Compound, Symmetry, System, Method, Remark, Result
gaseous Mg(OiPr)2, -, name: diisopropoxomagnesium, ωB97M-V//ωB97X-D3(BJ), not checked against measurements, vertical ionization potential 9.32 eV; AIE 8.85 eV; electron affinity (adiabatic) 0.31 eV; vertical electron detachment energy of the anion 1.15 eV
"hydrogen-occupied oxygen vacancy (one H) in a-In-Ga-Zn-O, metal atomic ratio In:Ga:Zn = 3:1:1", -, averaged over sites, r2SCAN, "a learned potential made the glass; not checked against measurements; leaves out levels buried in the valence band, so may be too shallow; some of its traps are shallow in r2SCAN, and may ionise in a larger cell", "occupied defect-state KS energy minus CBM energy, charge -1 -0.09 eV"
Ta2N, P-3m1, "free-standing 1.17 nm thick (01-11) film, 15 atomic layers, both faces Ta-terminated and cut 0.18 Å above the next N layer", PBEsol + non-self-consistent spin-orbit coupling on rescaled r2SCAN geometries, -, "electronic density of states at the Fermi energy, N(E_F) 0.521 states/(eV atom)"
amorphous ternary oxide containing gallium and zinc in a mole ratio of 1 to 1, -, "Ga atom (bonded to 4 O; 2.99 Å from the defect) at interstitial H (charge -1; as H on metal; nearest metals Zn at 1.6 Å, Zn at 1.6 Å, Ga at 2.7 Å, Ga at 3.0 Å and Ga at 3.4 Å)", HSE06 on r2SCAN geometries, such values missed their lab check; a learned potential made the glass; usually not the lowest form at this charge; includes a lasting rearrangement of the glass, quadrupole interaction constant C_Q of the ⁷¹Ga nucleus 17.8 MHz
gas-phase WO₂Cl₂ + (CH₃)₃CNH₂ ⟶ WO₂((CH₃)₃CNH)Cl + HCl, -, -, ωB97M-V//ωB97X-D3(BJ), this method missed its lab check on activation energies, ΔH‡(298 K) relative to separated reactants on the singlet surface 32.1 kJ/mol
"GaN, layered hexagonal, buckling suppressed by constraint, cation-site dopants Li (4.17%) and Si (8.33%)", -, "zero stress, one Ga₄₂Si₄Li₂N₄₈ special quasirandom structure (SQS)", r2SCAN+rVV10, -, average effective coordination number of Ga 3.6; mean bond distance of Ga to its bonded neighbours 1.941 Å; average effective coordination number of Si 3.9; mean bond distance of Si to its bonded neighbours 1.805 Å; average effective coordination number of Li 3.4; mean bond distance of Li to its bonded neighbours 2.001 Å
ligand substitution in aqueous medium according to [Cu(H₂O)₄]⁺ + C₉H₆NO⁻ → [Cu(C₉H₆NO)(H₂O)] + 3 H₂O, -, "ligand, in any protonation state: 8-hydroxyquinolinate", ωB97M-V/SMD//B3LYP-D4 with no outer waters, this method missed its lab check; the method's mean absolute error on like measurements is 9.3 log units, log K for binding at 25 °C 14.1; standard Gibbs free energy change for the reaction at 25 °C -80.6 kJ/mol
"amorphous mixed oxide of indium, gallium and zinc in the atomic proportions 2:3:1", -, "Ga atom (bonded to 5 O at 1.91 to 1.95 Å), sample 5, generated by quenching, no defect introduced", r2SCAN with semicore states, such values missed their lab check; a learned potential made the glass, quadrupole interaction constant C_Q of the ⁷¹Ga nucleus 12.7 MHz
a single Rh adatom on Pd(111), -, -, transition-state theory on r2SCAN+rVV10 with PBEsol's prefactor, "this method missed its lab check on barriers; the slab's magnetism may be an artefact; only a scale, as the barrier is under 3 kT", k_hop per path along the easiest direction (T = 25 °C) 1.5e+11 s⁻¹; k_hop per path along the easiest direction (T = 100 °C) 2.6e+11 s⁻¹; k_hop per path along the easiest direction (T = 250 °C) 4.9e+11 s⁻¹; k_hop per path along the easiest direction (T = 400 °C) 7e+11 s⁻¹
wurtzite gallium(III) nitride, -, "Be_Ga–B_Ga center, μ_tot(q = 0) = 1 μB, μ_tot(q = -1) = 0 μB", HSE06, "the pair isn't bound at some charges; the carrier changes its orbital on the way; from an extrapolated curve; such barriers missed their lab check, and real ones can be far lower", "ΔE_b for e⁻ capture (Marcus), initial charge state 0 0.29 eV; classical thermal barrier for hole capture from the 1D configuration-coordinate model, starting charge state -1 0.02 eV; Marcus barrier for hole capture in charge state -1 0.01 eV"
α-cristobalite SiO2(101) with 4.9 single silanols per nm², -, "band of the O-H stretch of weakly hydrogen-bonded OH bonded to Si (the lower in wavenumber of 2 such; one mode per cell) at the reacting site before the step O-SiMe3* + HfCl4 → O-HfCl3* + SiMe3Cl (earlier: SiMe3(NMe2) binds at O-H and loses NMe2 as HNMe2), 1.6 nm² cell", r2SCAN+rVV10, not checked against measurements, IR intensity per cell with the field normal to the surface 15 km/mol
"SiMe3Cl adsorbed on GaAs(110), with one OH on each top Ga and one H on each top As", -, "coverage 0.74 per nm², reacted: split into SiC3H9 (on O) and Cl (on Ga), 1 Si-Cl bond opened", ωB97M-V//r2SCAN+rVV10, "not checked against measurements; the surface is metastable, as it has a lower form; other products may be lower", reactive adsorption energy from the gas (negative if exothermic) -1.53 eV
gas-phase oxygen atom transfer reaction Ir(CH₂CHCH₂)(CO)₂ + N₂O → IrO(CH₂CHCH₂)(CO)₂ + N₂, -, -, PW6B95-D3(BJ)//ωB97X-D3(BJ), the same calculation in ωB97M-V missed its lab check on activation energies; a far lower saddle may exist, enthalpy of the singlet transition state for step 2 of 2 relative to the separated reactants at 298 K 184.3 kJ/mol
diamond-cubic Ge, Fd-3m, "vacancy of Ge next to interstitial F, at the measured lattice, charge -3, atom: F with 1 Ge at 1.79 Å, part of the defect", PBEsol ΔSCF on r2SCAN geometries, "such values missed their lab check, which had only other elements; one k-point can split like atoms by about 0.3 eV", F 1s core-level binding energy shift relative to interstitial F in charge state -1 1.42 eV
unsupported 6-cation-layer ZrO₂ (001) slab cleaved from the monoclinic P21/c phase, -, dopants in the second cation layer: 2 Al for Zr and 1 O vacancy in a bare 2×1 cell of 54 Å², r2SCAN+rVV10, not checked against measurements; the k-mesh can miss a band edge, vacuum level on the side nearer the dopants minus the valence band edge energy 8.11 eV; ionisation potential of the surface furthest from the dopants 7.62 eV; electron affinity of the surface near the dopants 4.24 eV; electron affinity χ on the far side of the film 3.75 eV; theoretical band gap E_g (counting any surface states) 3.9 eV
sinoite (disilicon dinitride oxide), -, "O_N–N_O center, charge +1, spin 1/2, about C1 symmetry, nucleus: Si with 4 N at 1.70 to 1.72 Å, 1.7 Å from the atom with the most spin", HSE06, the isotropic part lacks core polarization, ²⁹Si principal hyperfine coupling constant (smallest in magnitude) 27.8 MHz; middle principal silicon-29 HFC value by magnitude 29.9 MHz; largest-magnitude principal value of the ²⁹Si hyperfine tensor 31.2 MHz
AbA BcB-stacked Janus bilayer WSSe (S-W-Se/Se-W-S), -, "under 2 GPa of vertical compressive stress, atomic planes lettered upward, capitals mark anions", HSE06 on r2SCAN+rVV10 geometries, not checked against measurements, splitting between the two highest valence bands at K 72 meV; change in average atomic-site electrostatic potential from the bottom layer to the top layer -53.8 mV
gaseous Ru(EtCp)Me(CO), -, name: carbonyl(ethylcyclopentadienyl)(methyl)ruthenium, binary-encounter-Bethe (BEB) theory on Hartree-Fock orbitals with an ωB97M-V threshold, not checked against measurements, "σ_ion (total, electron impact, 8 eV) 0.0941 Å²; σ_ion (total, electron impact, 10 eV) 0.759 Å²"
amorphous In-Ga oxide (In:Ga = 2:1), -, "In atom (bonded to 5 O; 2.78 Å from the defect) at interstitial H (charge -1; as H on metal; nearest metals Ga at 1.7 Å, In at 2.2 Å, In at 2.8 Å, Ga at 2.9 Å and Ga at 3.1 Å)", r2SCAN, "such values missed their lab check, which had only other elements; a learned potential made the glass; the structure isn't a minimum in HSE06; usually not the lowest form at this charge; the sign means little, as η is near 1", C_Q(¹¹⁵In) 234 MHz; η (EFG) 0.98
"O-deficient site (V_O) with 2 F added, close to the monoclinic HfO₂(001)/a-SiO₂ interface", -, 0.6 Å from interface 1 on the amorphous SiO₂ side, TASK, one site in one model; shallow levels aren't counted, thermodynamically stable charge state at E_F = E_VBM of monoclinic HfO₂ 2 e; q_stable (E_F at CBM of m-HfO₂) -2 e
amorphous In-Zn oxide (In:Zn = 5:1), -, "O atom (neighbours Zn at 1.88 Å (which has 4 O), In at 2.03 Å (5 O), In at 2.08 Å (5 O); 2.62 Å from the defect) at an O vacancy holding one H (charge +1; as H on metal; the missing O was bonded to 3 In; nearest metals In at 2.0 Å, In at 2.3 Å, In at 2.3 Å, Zn at 3.0 Å and In at 3.4 Å)", LAK ΔSCF on r2SCAN geometries, "not checked against measurements; a learned potential made the glass; without the cell's charged background, about 0.2 eV higher per unit of positive charge", O 1s binding energy relative to the average for oxygen in the defect-free film 0.06 eV
cubic zirconium mononitride, Fm3̄m, "vacancy-mediated migration of Cd, Zr-substitutional, in a pair with V_Zr, rich limits at Δμ_i = 0 or zero vacancy formation energy, whichever is reached first, without other compounds", optB86b-vdW on r2SCAN geometries, the same calculation in r2SCAN missed its lab check; diffusion in real samples may be far faster, Zr-rich activation energy for diffusion via equilibrium vacancies 6.80 eV; N-rich activation energy for diffusion via equilibrium vacancies 3.98 eV
reaction Ru(C2H5)Cp(CO)2* → RuCp(CO)2* + C2H5* on Ru(0001) precovered with 5.0 C2H5 per nm², -, A = 1.59 nm², RPBE//rev-vdW-DF2, "the layer rearranges into a higher form than its reference, and a lower one may exist; the search may have missed a lower arrangement of the layer; it binds differently on the clean surface", "change in transition-state energy from the clean surface, with both energies relative to the gas 2.98 eV"
amorphous ternary oxide containing indium and gallium in a mole ratio of 3 to 1, -, "O atom (bonded to 2 In and 2 Ga; 3.80 Å from the defect) at interstitial H (charge +1; as a hydroxyl; nearest metals In at 2.5 Å, In at 2.7 Å, In at 2.9 Å, In at 3.2 Å and In at 3.3 Å)", r2SCAN, "not checked against measurements; a learned potential made the glass; without the cell's charged background, about 0.2 eV higher per unit of positive charge; with the core hole its sign may differ", "O 1s XPS binding energy shift (initial-state approximation) referenced to the mean of all O sites in the defect-free film 0.71 eV; initial-state contribution to the O 1s binding energy shift, referenced to the same atom with no defect present 0.18 eV"
hexagonal vanadium disilicide, P6₂22, "randomly placed interstitial O atoms, 5.8 per 100 host sites, ferromagnetic initial configuration", PBEsol, the interstitials may not be on their most stable site; not fully relaxed, "electronic density of states at the Fermi energy, N(E_F) 0.52 states/(eV atom)"
4H-silicon carbide, -, "vanadium substitutional on Si neighboring a C antisite on the Si site, 4H polytype, charge 0, C1 symmetry, local vibrational mode: the 2nd highest of 6, in a phonon gap", r2SCAN, -, fractional contribution to the mode kinetic energy from one C neighbor 1.68 Å from the defect's C 0.27; fractional contribution of the defect's carbon atom to the kinetic energy of the mode 0.13; fractional contribution to the mode kinetic energy from one C neighbor 1.67 Å from the defect's C 0.12; fractional contribution to the mode kinetic energy from one C neighbor 1.69 Å from the defect's C 0.11; fractional contribution to the mode kinetic energy from one C neighbor 1.63 Å from the defect's C 0.07; mode KE fraction on one nearby C 0.04
H interstitial in amorphous In-Mg-O (In:Mg = 5:1), -, "145-atom cell, configuration 3", r2SCAN, "a learned potential made the glass; the activation energy is too high, to judge by measurements on In-Ga-Zn oxides", "long-range diffusion barrier relative to the most stable site, q = +1 1.27 eV"
bare Co(0001), -, "N atom (bonded to H, C and N) of intact adsorbed 1,2,4-triazole, coverage 1.19 per nm²", r2SCAN on r2SCAN+rVV10 geometries, -, ground-state q_Bader(N) -0.89 e; Bader charge of N with the core hole (hole charge included) -0.98 e; Bader electrons gained by the adsorbate upon core-hole creation (overestimates the charge transfer) 0.72
α-aluminum oxide, -, "P_Al, charge -1, C3 symmetry, atom: the defect's P, with 3 O as neighbours", PBEsol at r2SCAN's lattice, -, largest wavenumber from the one-atom partial Hessian (rest of the lattice frozen) 332 cm^-1
"β-Si₃N₄(0001) with 6.0 NH₂ and 6.0 NH per nm², after adding 5.3 HCl per nm²", -, "one impact of a neutral 25 eV Ar atom, θ = 0°, aim point 0.1 Å from the topmost Si atom, impact parameters 1.22 Å to H at 4.1 Å above the top and 0.33 Å to H at 3.1 Å above the top, T = 0 K, depth positive below the host's topmost atom and negative above", r2SCAN molecular dynamics, "the total energy wasn't well conserved; one trajectory, not a mean", rise in potential energy 1.2 fs into the simulation -0.01 eV; rise in potential energy 7.1 fs into the simulation 0.03 eV; rise in potential energy 13 fs into the simulation 0.63 eV; rise in potential energy 19 fs into the simulation 3.34 eV; rise in potential energy 24 fs into the simulation 5.97 eV; rise in potential energy 26.5 fs into the simulation 5.72 eV
(0001) surface of AlN with three fluorine atoms for every four outermost aluminum atoms, -, "C atom (bonded to 2 H, C and Zn, and to Al of the surface; C-C 1.57 Å, C-Zn 1.96 Å, C-surface Al 2.20 Å) of intact adsorbed ZnEt2, surface coverage 1.00 nm⁻²", PBEsol ΔSCF on r2SCAN+rVV10 geometries, "not checked against measurements; the slab has an unscreened polarization field; at best metastable, as a reacted form is lower; a bond of the surface opens", "C 1s XPS binding-energy shift relative to C bonded to 2 H, C and Zn in gas-phase DEZn 0.76 eV"
OH* → H* + O* on Si-terminated Mo₃Si(110) with 17.7 Si/nm² preadsorbed, -, A = 1.35 nm², harmonic transition-state theory on rev-vdW-DF2, "this method missed its lab check on clean surfaces' barriers; the search may have missed a lower arrangement of the layer; the barrier may be too low, as DFT didn't follow the whole path", log₁₀ of the forward rate constant k_f (s⁻¹) at 200 °C 4.8; log₁₀ of the forward rate constant k_f (s⁻¹) at 300 °C 6.2; log₁₀ of the forward rate constant k_f (s⁻¹) at 400 °C 7.1